DFT results

Crystal & Symmetry & Method & Calculated E$_{g}$^dir − E$_{g}$ (TASK) [eV] \\
\hline
Pt$_{2}$S$_{6}$Sn & P-31m, no. 162 & TASK & 0.08 \\
β-magnesium arsenide & P-3m1, no. 164 & TASK & 0.63 \\
W2Si3As3Se4 & P-6 & TASK & 0.22 \\
GeI$_{3}$In & R3c, no. 161 & TASK & 0.02 \\
InSiPS & Pmn21 & TASK & 0.54 \\
chalcopyrite zinc silicon nitride & - & TASK & 0.13 \\
MoP$_{2}$SSi & P3m1, no. 156 & TASK & 0.69 \\
CdZn4O5 & I-4 & TASK & 0.00 \\
Ba3TiO5 & Amm2 & TASK & 0.15 \\
Na2PdP2 & Cmcm & TASK & 0.21 \\
BaCaS$_{4}$SeSnSr$_{2}$ & Pmn2$_{1}$, no. 31 & TASK & 0.06 \\
B4 magnesium oxide & - & TASK & 0.00 \\
cubic boron arsenide & - & TASK & 1.89 \\
LiBC & P63/mmc & TASK & 0.77 \\
BCPSi & P3m1, no. 156 & TASK & 1.84 \\
LiRhTiO4 & Imma & TASK & 0.08 \\
MgSi7C7 & P3m1 & TASK & 1.95 \\
CaO$_{6}$SiTe & P-31c, no. 163 & TASK & 0.16 \\
LiCaMgPTe & P3m1 & TASK & 0.87 \\
Ag$_{2}$AlGaSe$_{4}$ & I-4, no. 82 & TASK & 0.00 \\
ThNb2WO10 & Cmm2 & TASK & 0.02 \\
BBaS$_{3}$ & P1, no. 1 & TASK & 0.02 \\
P$_{2}$S$_{6}$Sn & R3, no. 146 & TASK & 0.00 \\
Al$_{6}$GaSb$_{7}$ & R3, no. 146 & TASK & 0.42 \\